Calculated properties

1. Mg2Zn3Se2Te3 (R3m), (11-20) surface, 6.4 Å film: DFT (LDA) (remark: doubtful: it includes the strain energy of another functional's geometry) specific surface energy 0.50 J m⁻²
2. monoclinic BaCs₂I₄(010) slab (C2/m, No. 12), film thickness 10.2 Å: DFT-PBEsol specific surface energy 0.19 J m⁻²
3. tetragonal HfN₄Ti₂Zr(110) slab (P4mm, No. 99), film thickness 6.6 Å: DFT (r2SCAN) specific surface energy 1.44 J m⁻²
4. trigonal AlLa₃Pd₆Zn₂(101̄0) slab (P3̄m1, No. 164), film thickness 9.8 Å: HSEsol (remark: doubtful: it includes the strain energy of another functional's geometry) specific surface energy 1.19 J m⁻²
5. Pt3Pd2 (I4/mmm), (110) surface, 5.8 Å film: r²SCAN+SOC specific surface energy 1.96 J m⁻²
6. rhombohedral GaNTi₂(112̄0) slab (R3m, No. 160), film thickness 7.4 Å: DFT-PBEsol specific surface energy 2.40 J m⁻²
7. orthorhombic MoNb₂W₂(110) slab (Fmm2, No. 42), film thickness 7.8 Å: r²SCAN+SOC (remark: doubtful: it includes the strain energy of another functional's geometry) specific surface energy 3.21 J m⁻²
8. trigonal C₃NbTi₂(101̄0) slab (P3̄m1, No. 164), film thickness 8.0 Å: hybrid DFT (HSE06) (remark: doubtful: it includes the strain energy of another functional's geometry) specific surface energy 3.93 J m⁻²
9. ThCr2Si2-type Fe₂Ge₂Np(100) slab, film thickness 4.0 Å: PET-OMat-S (machine-learned potential) specific surface energy 1.05 J m⁻²
10. CuPt-ordered GaP₀.₅As₀.₅(112̄0) slab, film thickness 5.9 Å: DFT (r2SCAN) specific surface energy 0.85 J m⁻²
11. rhombohedral Al₂HfSc₄(0001) slab (R3̄m, No. 166), film thickness 7.3 Å: LDA (VWN) (remark: doubtful: it includes the strain energy of another functional's geometry) specific surface energy 1.35 J m⁻²
12. tetragonal Al₂Co₃Mo(110) slab (P4/mmm, No. 123), film thickness 9.7 Å: EAM (force field) specific surface energy 1.66 J m⁻²
13. tetragonal Hf₅PtZn₄(101) slab (P4/mmm, No. 123), film thickness 12.9 Å: DFT (LDA) (remark: doubtful: it includes the strain energy of another functional's geometry) specific surface energy 2.25 J m⁻²
14. PtAg2 (P-3m1), (10-11) surface, 4.6 Å film: DFT (LDA) (remark: doubtful: it includes the strain energy of another functional's geometry) specific surface energy 1.96 J m⁻²
15. Co4AgAl5 (P4/mmm), (110) surface, 6.0 Å film: DFT-PBEsol specific surface energy 2.14 J m⁻²
16. tetragonal CaH₄KRb(100) slab (I4mm, No. 107), film thickness 6.6 Å: hybrid DFT (HSE06) specific surface energy 0.28 J m⁻²
17. trigonal Rh₂RuZr₃(101̄0) slab (P3̄m1, No. 164), film thickness 8.0 Å: r²SCAN+rVV10+SOC (remark: doubtful: it includes the strain energy of another functional's geometry) specific surface energy 2.08 J m⁻²
18. tetragonal Ir₄Mn(001) slab (I4/m, No. 87), film thickness 3.8 Å: DFT-PBEsol (remark: not the ground state) specific surface energy 3.17 J m⁻²
19. tetragonal Co₂PtRh(100) slab (I4̄m2, No. 119), film thickness 3.7 Å: HISS (remark: doubtful: it includes the strain energy of another functional's geometry) specific surface energy 1.69 J m⁻²
20. tetragonal AlAuTi(100) slab (I4mm, No. 107), film thickness 8.8 Å: EAM (force field) specific surface energy 1.16 J m⁻²
21. monoclinic BeLiN(001) slab (P2₁/c, No. 14), film thickness 9.4 Å: PET-OMat-S (machine-learned potential) specific surface energy 2.41 J m⁻²
22. SrMg2Y (P4/mmm), (110) surface, 13.9 Å film: DFT-PBEsol specific surface energy 0.77 J m⁻²
23. orthorhombic Al₂CaGa(001) slab (Pnma, No. 62), film thickness 5.6 Å: r²SCAN+rVV10 (remark: doubtful: it includes the strain energy of another functional's geometry) specific surface energy 1.04 J m⁻²
24. orthorhombic Al₄Co₂Ru₃Ta(010) slab (Amm2, No. 38), film thickness 4.2 Å: PET-OMat-S (machine-learned potential) specific surface energy 2.20 J m⁻²